Calculated properties

harmonic transition-state theory on rev-vdW-DF2 gives breakdown of CCHCHCCO already adsorbed on platinum (111) into CCHCHC* and CO* (remark: this method missed its lab check on barriers) a log10 of the forward rate constant in s⁻¹ (200 °C) of 5.0, a log10 of the forward rate constant in s⁻¹ (300 °C) of 6.4, a log10 of the forward rate constant in s⁻¹ (400 °C) of 7.4 and a log10 of the backward rate constant in s⁻¹ (300 °C, per site at unit coverages) of 0.0.

PBEsol ΔSCF on r2SCAN+rVV10 geometries predicts that an O atom (bonded to 2 O) of intact adsorbed O3 on bare β-Si3N4(10-10) (coverage 0.76 per nm²) (remark: not checked against measurements; a bond of the surface opens; less sure, as electrons probably drifted into a level that the hole pulls down) has a core-level O 1s binding-energy shift (relative to O bonded to 2 O in gaseous O3) of -6.82 eV.

binary-encounter-Bethe (BEB) theory on G0W0 levels//ωB97X-D3(BJ) gives gaseous AsO2 (name: arsenic dioxide) (remark: not checked against measurements) a total electron-impact ionization cross section at 12 eV of 0.0233 Å², a total electron-impact ionization cross section at 15 eV of 0.539 Å², a total electron-impact ionization cross section at 20 eV of 1.89 Å², a total electron-impact ionization cross section at 30 eV of 3.86 Å², a total electron-impact ionization cross section at 50 eV of 5.71 Å² and a total electron-impact ionization cross section at 70 eV of 6.26 Å².

r2SCAN predicts that a vacancy of Y in cubic Y2O3 (Ia-3) (on the Y site with 6 O neighbours at a mean 2.28 Å, net spin 1 μB at charge 0 and 0 μB at charge -1) (remark: one charge is never the lowest (negative U); the host also self-traps holes; such barriers missed their lab check, and real ones can be far lower) has a Marcus capture barrier (hole capture at charge -1) of 0.00 eV.

r2SCAN+rVV10 predicts that a surface O atom (bonded to Zn, and to C of the adsorbate; accepting an H bond from O; 0.6 Å above the adsorbate-free surface's top heavy atom) beside intact adsorbed CO2 on hydroxylated wurtzite ZnO(0001), with 5.6 bridging OH per nm² (coverage 0.92 per nm²) (remark: the slab has an unscreened polarization field; a bond of the surface opens) has a bond length O-Zn of 2.02 Å, a bond length O-C (to the adsorbate) of 1.32 Å and a hydrogen-bond length from H to its acceptor (accepted from O) of 1.56 Å.

RPBE//rev-vdW-DF2 gives the reaction Mo((CH3)3CN)2(N(CH3)2)2* → Mo((CH3)3CN)(N(CH3)2)2* + (CH3)3CN* on Si-terminated tetragonal MoSi2(112) precovered with 4.8 H per nm² (1.65 nm² surface supercell) (remark: the reactant is unbound in this method, so this means little) an activation barrier from the adsorbed reactant of 1.94 eV.

r2SCAN predicts that cerium-doped Zn₂SnO₄ (P₄₁₂₂) (Ce on 3.12% of Zn sites, 7.7 × 10²⁰ Ce atoms per cm³) (neutral impurity under periodic boundary conditions, site surrounded by 4 O, cell held at the undoped r2SCAN lattice, without spin-orbit coupling) (remark: the same calculation in HSE06 missed its lab check; the relaxation didn't fully converge) has a calculated change in the band gap (undoped host with as many electrons in jellium) of -0.010 eV, a rise of the absorption edge (undoped host with as many electrons in jellium) of 0.955 eV, an optical effective mass (undoped host with as many electrons in jellium) of 0.398 m_e and a unscreened plasma energy (undoped host with as many electrons in jellium) of 1.63 eV.

rev-vdW-DF2 predicts that the band of the bend of OH bonded to Hf and O (the higher in wavenumber of 2 such; one mode per cell) at the reacting site after the step O-HfCl3* + H2O2 → O-HfCl2(OOH)* + HCl (earlier: HfCl4 binds at O-H and loses Cl as HCl) on OH-terminated α-cristobalite SiO₂(101) with 4.9 single Si-OH groups per nm² (1.6 nm² supercell) (remark: not checked against measurements; the product may have lower forms) has an infrared intensity (per cell, field normal to the surface) of 11 km/mol.

harmonic transition-state theory on r2SCAN+rVV10//rev-vdW-DF2 gives the reaction Cu(iPr-amd)* → Cu* + iPr-amd* on Al/Cu-terminated η2-CuAl(001) (axes b < c < a) (iPr-amd: N,N'-diisopropylacetamidinate) (remark: the same calculation in rev-vdW-DF2 missed its lab check on barriers) a log10 of the forward rate constant in s⁻¹ (200 °C) of 1.2, a log10 of the forward rate constant in s⁻¹ (300 °C) of 3.2, a log10 of the forward rate constant in s⁻¹ (400 °C) of 4.6, a log10 of the backward rate constant in s⁻¹ (300 °C, per site at unit coverages) of 3.1 and a log10 of the reaction probability per collision from the gas (300 °C) of 0.0.

rev-vdW-DF2 predicts that the reaction cyclo[C(CH2CH3)CH2CH2CHCH]* → EtCpH* + H* on Al-terminated Ni2Al3(10-11) (EtCpH: 1-ethylcyclopentadiene) (remark: not checked against measurements) has a reaction energy (each species adsorbed separately) of 0.03 eV.

HSE06 on r2SCAN geometries predicts that an O atom (bonded to 3 In and 1 Zn; 3.36 Å from the defect) at an O vacancy with one H 2.2 Å away (charge -1; as H on metal; the missing O was bonded to 2 In and 1 Zn; the metals nearest to the vacant site are Zn at 1.7 Å, In at 2.0 Å, In at 2.4 Å, Zn at 2.9 Å and Ga at 3.5 Å) in amorphous In-Ga-Zn-O (In:Ga:Zn = 2:1:2) (remark: such values missed their lab check; a learned potential made the glass; metals trap two of the electrons, and in HSE06 such forms are almost never as stable as charge +1) has a quadrupole coupling C_Q of ¹⁷O of 2.59 MHz.

ωB97M-V/SMD//B3LYP-D4 predicts that the aqueous cleavage of the Si-Si bond of SiH(OH)2-SiH3 (a cluster model of silicon) by HF2⁻ with NH4⁺ (3 further explicit waters, etchant at 1 mol/L, its parts already together, associative path) (remark: this method missed its lab check) has a gas-phase electronic part of the Gibbs energy barrier at 25 °C of 16.8 kJ/mol, a continuum solvation part of the Gibbs energy barrier at 25 °C of -15.8 kJ/mol, a zero-point part of the Gibbs energy barrier at 25 °C of 6.7 kJ/mol, a thermal enthalpy part of the Gibbs energy barrier at 25 °C of -1.3 kJ/mol and an entropic (-TΔS) part of the Gibbs energy barrier at 25 °C of 52.5 kJ/mol.

optB86b-vdW on r2SCAN geometries gives Rh dissolved in titanium monosilicide (Pnma) (rich limits from the elemental reference phases or the onset of spontaneous vacancy formation, neglecting secondary compound phases) (remark: the same calculation in r2SCAN missed its lab check) an equilibrium activation energy of diffusion by Ti vacancies, from its most stable site (Ti-rich) of 7.92 eV and an equilibrium activation energy of diffusion by Ti vacancies, from its most stable site (Si-rich) of 4.44 eV.

r2SCAN gives ZrO₂:(La,F) in the polar Pca2₁ phase, 6.25% cation-site La and 3.12% anion-site F (stress-free, single Zr₃₀La₂O₆₂F₂ special quasirandom structure, collective polarization reversal through the Pbcm intermediate with oxygen crossing the cation planes) (remark: not checked against measurements) a switching barrier of 144.3 meV per formula unit, an energy of the reversed state relative to the start, with the dopants left in place of 5.6 meV per formula unit and a spontaneous polarization (half the charge switched along c) of 67.8 μC/cm².

HSE06-D3(BJ)//r2SCAN+rVV10 gives the etch reaction BaF2(s) + CH3OH(g) → BaF(OCH3)(g) + HF(g) of BaF₂ (bulk) (Fm-3m) (remark: only r2SCAN+rVV10 has a lab check's verdict) an overall reaction energy per atom removed of 4.74 eV.

TASK gives Si on Hf's site near the interface of HfO2 on Si(001) (6.2 Å into the amorphous HfO2 from interface 1, the upper (001) face of Si against HfO2, at a site bonded to 6 O) (remark: one site in one model; shallow levels aren't counted) a stable charge across the gap of Si of 0.00 e.

r2SCAN gives an O atom (bonded to 2 In and 2 Zn; 3.98 Å from the defect) at an O vacancy with one H 3.1 Å away (charge -1; as H on metal; the missing O was bonded to 1 In, 2 Ga and 1 Zn; the metals nearest to the vacant site are Zn at 1.6 Å, In at 2.0 Å, Ga at 2.3 Å, In at 3.2 Å and Ga at 3.4 Å) in a-InGaZnO₄ at a low density of 5.24 g/cm³ (remark: not checked against measurements; a learned potential made the glass; it may ionize in a larger cell; metals trap two of the electrons, and in HSE06 such forms are almost never as stable as charge +1; without the cell's charged background, about 0.2 eV higher per unit of positive charge; with the core hole its sign may differ) an initial-state O 1s binding-energy shift (relative to its element's mean in the defect-free film) of -0.35 eV and an initial-state O 1s binding-energy shift (relative to the same atom without the defect) of -0.46 eV.

r2SCAN+rVV10 predicts that the reaction Si-O + H2 → Si-H + H-O of one molecule with one Si-O bond in non-crystalline ZrSiO₄ (at one typical 1.64 Å bond of the attacked SiO4 unit, leaving O shared by 2 Si with a bond angle of 120°, transition-state values) (remark: a learned potential made the glass; other bonds change too; the highest of 2 saddles) has an imaginary wavenumber with the rest of the glass held still of 1092 cm-1, a distance from the attacked Si to the leaving O of 1.82 Å, a distance from the attacked Si to the molecule's attacking H of 1.63 Å, a distance from the molecule's attacking H to the transferred H of 1.21 Å and a distance from the leaving O to the transferred H of 1.12 Å.

binary-encounter-Bethe (BEB) theory on G0W0 levels//ωB97X-D3(BJ) predicts that gaseous Si(OtBu)3 (name: tris(tert-butoxo)silicon) (remark: not checked against measurements) has an electron-impact ionization rate coefficient (Maxwellian electrons, kT = 2 eV) of 9.4e-16 m³/s, an electron-impact ionization rate coefficient (Maxwellian electrons, kT = 3 eV) of 7.6e-15 m³/s, an electron-impact ionization rate coefficient (Maxwellian electrons, kT = 5 eV) of 5.2e-14 m³/s and an electron-impact ionization rate coefficient (Maxwellian electrons, kT = 10 eV) of 2.9e-13 m³/s.

HSE06 on r2SCAN geometries predicts that an O atom (bonded to 3 Ga; 3.33 Å from the defect) at interstitial H (charge -1; as H on metal; nearest metals Ga at 1.6 Å, Ga at 1.8 Å, Zn at 2.8 Å, Ga at 3.1 Å and In at 3.2 Å) in amorphous In-Ga-Zn-O (In:Ga:Zn = 1:4:1) (remark: such values missed their lab check; a learned potential made the glass; usually not the lowest form at this charge) has a quadrupole coupling C_Q of ¹⁷O of 5.28 MHz.

HSE06 predicts that strontium incorporated on the hafnium sublattice neighboring an oxygen vacancy in m-hafnium oxide (charge +1, spin 1/2, on the O site with 3 Hf at a mean 2.08 Å, about C1 symmetry, nucleus: O with 3 Hf at 2.05 to 2.19 Å, 2.38 Å from the atom with the most spin) (remark: this charge is never the stable one) has a net p spin on the atom (in its PAW sphere) of 0.201 electrons.

r2SCAN predicts that Au on Si's site near the interface of pseudomorphic Si0.75Ge0.25 on Si(001) (2.1 Å into the Si₀.₇₅Ge₀.₂₅ from interface 1, site bonded to 4 Si) (remark: one site in one model; one charge is only metastable) has a transition level above valence band of Si0.75Ge0.25 (+1/0) of -0.04 eV and a transition level above valence band of Si0.75Ge0.25 (-1/-2) of 0.69 eV.

r2SCAN gives ruthenium (Fm3̄m) (relaxed [111] tensile loading at a fixed hydrostatic pressure of −2 GPa, stress and strain measured from equilibrium at that pressure) (remark: not checked against measurements; in r2SCAN an instability sets in before the peak) an ideal tensile strength (first peak of the true stress) of 50.3 GPa and an engineering tensile strain at the peak stress of 17.5 %.

TASK predicts that a regular O atom (as a self-trapping site) near the interface of SiO2 on the polar faces of 4H-SiC (0.9 Å into the amorphous SiO₂ from interface 1, the Si face (0001) of 4H-SiC against SiO₂, site bonded to 2 Si) (remark: one site in one model; shallow levels aren't counted) has a stable charge across the gap of 4H-SiC of 0.00 e.